Simulation summary

GW (G0W0@PBEsol) run on ordered Ga0.5Al0.5As in P3m1 finished: calculated lowest direct bandgap = 1.479 eV
HSE run on LiAgSe in F-43m, on the lattice of LiAgS finished: calculated lowest direct bandgap = 1.405 eV